Simulation summary

With r²SCAN, we obtain for As₂Cu₂O₄Se₂Y (space group C2/m) a bare plasma frequency ωpl of 1.74 eV, an RMS Fermi velocity of 2.89 ×10⁵ m/s, a ρ·λ of 47.4 ×10⁻¹⁶ Ω m², a minimum plasma frequency of 0.10 eV, a plasma frequency along the direction where it is highest of 2.18 eV and a best-axis ρλ of 29.9 ×10⁻¹⁶ Ω m².